Calculated properties

Task: estimate the DFT-r2SCAN result for In4Ti2Zr (space group #139).
Answer: formation energy -0.25 eV/atom

Task: estimate the r2SCAN shifted to the HSE06 gap result for PuAc2Ba3N6 (space group #12).
Answer: refractive index at 589 nm (at 31° from c) 2.76, refractive index at 589 nm (along b) 3.18 and refractive index at 589 nm (at 50° from a) 3.31

Task: estimate the r2SCAN+rVV10 result for CuTlNaCl6 (space group #5).
Answer: volume 24.2 Å³/atom

Task: estimate the DFT-r2SCAN result for Rb3GdB2O6 (space group #164).
Answer: site moments (Gd) 6.87 μB

Task: estimate the DFT-r2SCAN result for Be13Dy (space group #226).
Answer: electrons per atom (filled shells, Dy 5d) 2.0 and band centre from the Fermi level (filled shells, Dy 5d) -2.54 eV

Task: estimate the DFT-r2SCAN result for Zn8Mg3Y (space group #160).
Answer: states at the Fermi level 0.30 per eV per atom

Q: What does DFT-r2SCAN give for U5Rb4O16Cl2 (space group #14)?
A: The electron density of states mass is 25 m_e, the effective density of conduction states at 300 K is 3.2e+21 per cm³, the distance to the next conduction band is 0.00 eV, the hole mass is 7.3 m_e, the hole density of states mass is 6.2 m_e and the effective density of valence states at 300 K is 3.9e+20 per cm³.

Q: What does r2SCAN+rVV10 give for HgC4N2H4Br2 (space group Imma)?
A: The volume is 14.0 Å³/atom.